Calculated properties

[HSE06+D3(BJ)//r2SCAN+rVV10] 4-atom Mn cluster on CH3-terminated Si(111), with one CH3 per top-layer Si atom, lowest form found, unreacted with the surface (remark: the same calculation in r2SCAN+rVV10 missed its lab check; another search's cluster is lower in this method; rests on an intact structure that is metastable against reacting with the surface): Eb = (E_slab + n E_atom − E_cluster/slab)/n = 0.84 eV
[harmonic transition-state theory on rev-vdW-DF2] reaction Al(CH3CH(CH2)CH3)2Cl* → Al(CH3CH(CH2)CH3)2* + Cl* on Al/Cu-terminated θ-CuAl2(101) (remark: this method missed its lab check on barriers): log10 k_fwd (s⁻¹) at 200 °C = 12.3, log10 k_fwd (s⁻¹) at 300 °C = 12.4, log10 k_fwd (s⁻¹) at 400 °C = 12.5, log10 of the site-normalized backward rate constant in s⁻¹ at unit coverages, 300 °C = 12.2, log10 of the reactive sticking coefficient at 300 °C = 0.0
[r2SCAN+rVV10] trimethylsilylated α-cristobalite SiO2(101) (2.4 OSiMe3/nm², 2.4 OH/nm²), band of the symmetric C-H stretch of CH3 bonded to Si (the lower in wavenumber of 2 such; one mode per cell) at the reacting site after the step O-H* + HfCl4 → O-HfCl3* + HCl, 1.6 nm² cell (remark: such values missed their lab check in r2SCAN+rVV10; one of several forms of this termination; the product may have lower forms): harmonic vibrational wavenumber ν̃ = 2964 cm⁻¹, band position with Morse anharmonic correction = 2838 cm⁻¹, vibrational wavenumber in the harmonic approximation with hydrogen exchanged for deuterium = 2135 cm⁻¹
[r2SCAN on HSE06 geometries] h-BN (P63/mmc), C on N's site next to O on N's site, at the measured lattice, charge +1, spin 1/2, about Cs symmetry, nucleus: N with 3 B at 1.43 to 1.46 Å, 2.53 Å from the atom with the most spin (remark: in a test radical the isotropic part was over 25% off the all-electron value): isotropic hyperfine parameter A_iso of ¹⁴N = 1.60 MHz, ¹⁴N anisotropic hyperfine constant b (A∥ = a + 2b) = 1.57 MHz
[r2SCAN+rVV10] rearranged configuration of clean monoclinic ZrO2(001) after HBr adsorption at 11.2 molecules/nm², 1.07 nm² cell (remark: a rebuilt layer, which a real surface needn't reach): mean QTAIM (Bader) atomic charge of added Br bonded to 1 Zr = -0.58 e, r(Br-Zr), average bond length for added Br atoms bonded to 1 Zr = 2.577 Å
[r2SCAN ΔSCF] amorphous In-Zn oxide (In:Zn = 1:2), O atom (neighbours Zn at 1.90 Å (which has 4 O), Zn at 1.98 Å (4 O), Zn at 2.22 Å (4 O), In at 2.32 Å (6 O)), defect-free, quenched sample 7 (remark: not checked against measurements; a learned potential made the glass): ΔBE(O 1s) relative to the O mean in the defect-free film = 0.33 eV
[HSE06 on r2SCAN geometries] BaTiO3 (P4mm), tetragonal perovskite structure, in tension along [101], other stresses relaxed (remark: the same calculation in r2SCAN missed its lab check; in r2SCAN the structure is unstable, or nearly so, even before it's strained; the functionals may not fail in the same way; earlier instabilities weren't tested): ideal tensile strength (ITS) estimate at the critical strain from r2SCAN = 7.88 GPa
[r2SCAN+rVV10] In/Lu co-substituted AlN in the layered hexagonal phase, kept flat, with cation-site fractions of 4.17% and 4.17%, respectively, stress-free, one quasi-random Al44In2Lu2N48 cell (remark: not checked against measurements): ΔE relative to wurtzite = 232.4 meV per formula unit
[r2SCAN+rVV10 + transition-state theory with a kT/h prefactor] Si DB (SiO2≡Si•) near the SiO2/strained Si0.75Ge0.25(110) interface (Si0.75Ge0.25 lattice-matched to Si), 1.4 Å into the amorphous SiO2 from interface 1, total charge 0, reaction: Si-Cl + H2O → Si-OH + HCl (remark: one path at one site in one model; a higher saddle may be missing; not checked against measurements): log10 kf (kf in s⁻¹, ZPE-corrected) at 125 °C = 0.0, log10 kf (kf in s⁻¹, ZPE-corrected) at 400 °C = 5.5, log10 of the ZPE-corrected reverse rate constant in s⁻¹ at 125 °C = -1.7, log10 of the ZPE-corrected reverse rate constant in s⁻¹ at 400 °C = 4.5
[r²SCAN] amorphous indium gallium oxide with an atomic In:Ga ratio of 1:1, Ga atom (neighbours O at 1.85, 1.86, 2.04 and 2.12 Å; H at 1.67 Å; nearest metal Ga at 3.10 Å; 1.67 Å from the defect) at an O vacancy holding two H (charge +2; as one H on metal and a hydroxyl; the missing O was bonded to 2 In and 2 Ga; nearest metals Ga at 2.0 Å, In at 2.3 Å, Ga at 2.3 Å, In at 3.0 Å and In at 3.3 Å) (remark: not checked against measurements; a learned potential made the glass; without the cell's charged background, about 0.2 eV higher per unit of positive charge; with the core hole its sign may differ): initial-state Ga 1s binding energy relative to the average for gallium in the defect-free film = 0.36 eV, initial-state chemical shift of the Ga 1s XPS binding energy from the same atom's defect-free value = 0.49 eV
[DD-PBE0 on HSE06 geometries] HfSiO4 (I41/amd), F on O's site next to interstitial H, charge -1, spin 1/2, about C1 symmetry, nucleus: Si with 1 H at 1.47 Å, 3 O at 1.65 to 1.67 Å and 1 F at 1.98 Å, 3.59 Å from the atom with the most spin (remark: this charge is never the stable one; the isotropic part lacks core polarization): A_iso(²⁹Si) = -121 MHz, anisotropic ²⁹Si hyperfine constant b (A∥ = a + 2b) = -3.04 MHz
[BEEF-vdW on rev-vdW-DF2 geometries] bare Al(111), ordered monolayer of the sulfonic acid C4H10O3S (R-SO3H → RSO3* + ½ H2, R = butyl), 4.15 molecules per nm², 2 per cell (remark: this kind of calculation missed its lab check; such changes were mostly too negative; a thicker slab binds a little more weakly): work function shift ΔΦ on coating = -0.82 eV
[PBE0-D3(BJ)/SMD//B3LYP-D4] aqueous hydrolysis of the silicon–nitrogen bond by H2O in silicon nitride modeled as the SiF3-NHSiF3 cluster, 3 further explicit waters, in pure water, associative path (remark: this method missed its lab check; in ωB97M-V/SMD it lies below a neighboring minimum, so is no barrier from that side): Gibbs energy ΔG of transition state 2 (transfer of hydrogen) relative to the infinitely separated reactants at 25 °C = -19.9 kJ mol⁻¹
[r²SCAN] MgO (Fm-3m), B on Mg's site next to Sc on Mg's site, charge +1, Cs symmetry, local vibrational mode: the 3rd highest of 3 (remark: its lab check passed, but had no case like this): isotopic shift Δν in the harmonic approximation (¹⁰B relative to ¹¹B at the B atom of the defect) = 21.3 cm⁻¹, ¹⁶O → ¹⁸O isotope shift of the harmonic frequency for an O atom 1.55 Å from the defect B atom = -4.1 cm⁻¹
[HSE06] MgZn3Se4 (P-43m), substitutional palladium impurity at the magnesium site (Pd_{Mg}), an ordered alloy, with the pure elements as reservoirs (remark: a hybrid suits this metal reservoir poorly; not checked against measurements): defect formation energy at mid-gap = 3.33 eV, equilibrium charge state for a mid-gap Fermi level = 0.00 e, formation energy E_f of the defect with charge +1 for a Fermi level at the top of the valence band = 2.78 eV, formation energy E_f of the defect with charge 0 for a Fermi level at the top of the valence band = 3.33 eV, formation energy E_f of the defect with charge -1 for a Fermi level at the top of the valence band = 4.76 eV
[RPBE//rev-vdW-DF2] the reaction CH3CH2OH* → CH3CH2O* + H* on Ru(0001) precovered with 2.0 CH2CHCHCH2 per nm², 1.02 nm² cell (remark: any barrier to entering the layer is left out): transition-state level on the energy profile, with the gas-phase reactant as zero = 0.90 eV
[r²SCAN] Ta (elemental tantalum) (Im-3m), in shear on (123) along [-1-11], other stresses relaxed (remark: past the first instability in r2SCAN): minimum eigenvalue of the acoustic tensor at 17.5% shear strain = 10.4 GPa
[PBEsol ΔSCF on r2SCAN+rVV10 geometries] AlN(10-10), with one NH2 on each top Al and one H on each top N, Cl atom (bonded to Mo; Cl-Mo 2.54 Å) of intact adsorbed MoO2Cl2, coverage 1.08 per nm² (remark: its lab check passed, but had no case like this): BE(Cl 2p3/2) relative to E_vac of the surface prior to adsorption (single-line experimental calibration) = 202.07 eV
[r²SCAN] amorphous Ga-Zn oxide (Ga:Zn = 2:1), Zn atom (neighbours O at 1.90, 1.94 and 1.99 Å; H at 1.73 Å; nearest metal Ga at 2.63 Å; 1.73 Å from the defect) at an O vacancy with one H 2.8 Å away (charge -1; as H on metal; the missing O was bonded to 2 Ga and 1 Zn; the metals nearest to the vacant site are Ga at 1.5 Å, Ga at 1.5 Å, Zn at 2.6 Å, Ga at 3.5 Å and Zn at 3.5 Å) (remark: not checked against measurements; a learned potential made the glass; metals trap two of the electrons; without the cell's charged background, about 0.2 eV higher per unit of positive charge; with the core hole its sign may differ): initial-state Zn 1s binding energy relative to the average for zinc in the defect-free film = -0.25 eV, initial-state chemical shift of the Zn 1s XPS binding energy from the same atom's defect-free value = -0.30 eV
[HSE06 on r2SCAN+rVV10 geometries] Sc-doped polar orthorhombic HfO2 (Pca2₁) with Sc on 6.25% of cation sites and charge-compensating vacancies on 1.56% of O sites, (111) film at +2% biaxial strain, one quasi-random Hf30Sc2O63 cell, uniform polarization reversal through the tetragonal structure: calculated energy band gap (at the transition state) = 5.54 eV
[LAK with a full core hole on r2SCAN geometries] amorphous indium gallium oxide with an atomic In:Ga ratio of 1:2, O atom (neighbours Ga at 1.87 Å (which has 5 O), In at 2.10 Å (5 O), In at 2.17 Å (6 O), In at 2.47 Å (6 O)), defect-free, quenched sample 5, 1 eV broadening, energy scale calibrated to ZnO's measured peak (remark: such values missed their lab check; a learned potential made the glass): photon energy at which the O K-edge absorption cross section first reaches 0.25 Mb = 532.02 eV, centroid energy of the O K-edge absorption spectrum between 528 and 548 eV = 538.70 eV, 1st peak energy in O K-XANES (of 3 peaks) = 533.5 eV, position of the 2nd of 3 oxygen K-edge absorption peaks = 539.3 eV, position of the 3rd of 3 oxygen K-edge X-ray absorption peaks = 543.4 eV
[r2SCAN+rVV10] AlGaTe3 quintuple layer of α-In2Se3 type (Te-Ga-Te-Al-Te from the top), the polar form is the one with its fourfold metal below, in a form with sixfold metals and the middle anion centred (AbCaB), on its own relaxed lattice (remark: not checked against measurements; the gap closes away from the polar form, so it's sensitive to the k-mesh; the polar form is unstable): energy measured from that of the polar configuration = 122.97 meV per 5-atom cell
[r2SCAN-D4/SMD//B3LYP-D4] the aqueous cleavage of the Ti-N bond of TiF3-NHTi(OH)3 (a cluster model of the oxidised surface of a nitride of Ti) by OH⁻, 3 further explicit waters, etchant at 1 mol/L, hydrolysis (remark: this method missed its lab check; rough, as its top isn't a saddle; the metal has fewer neighbors than in many solids, so may react far more easily than its film; the metal may hold too few waters; ωB97M-V's barriers on metals are below measured ones; forms with a further bridge, which can be much lower, were left out): Gibbs free energy barrier at 25 °C (largest rise from the reactants or any preceding minimum) = 23.4 kJ mol⁻¹, decadic logarithm of the Eyring–Polanyi rate per bond in s⁻¹ at 25 °C with etchant at 1 mol dm⁻³ = 8.7
[CCSD(T)//ωB97X-D3(BJ)] the gas-phase dissociative ionization e⁻ + GaCl3(SMe2) → GaCl2(SMe2)⁺ + Cl + 2 e⁻ (remark: not checked against measurements): thermochemical reaction threshold ΔE(0 K) = 10.89 eV